{"formula": "bare Cu(111) versus amorphous SiO2 with 4.1 OH per nm²", "case": "initial uptake of HfI4 after the inhibitor trimethoxy(propyl)silane (100 Pa; a full layer wherever it stays), precursor at 10 Pa", "xc": "transition-state theory on rev-vdW-DF2//r2SCAN+rVV10 (no better than guessing on published processes)", "remark": "this method missed its lab check on sticking probabilities; first steps on ideal surfaces, not a film's selectivity; one patch of a glass that a learned potential made; the reference surface relaxed to a lower form; the slab has a lower form; this approach missed its lab check on selectivity; uptake on Cu(111) may be too high", "decadic logarithm of the uptake rate ratio r(Cu(111))/r(SiO2) at 150 °C": 0.0, "decadic logarithm of the uptake rate ratio r(Cu(111))/r(SiO2) at 250 °C": 0.0, "decadic logarithm of the uptake rate ratio r(Cu(111))/r(SiO2) at 350 °C": -0.8}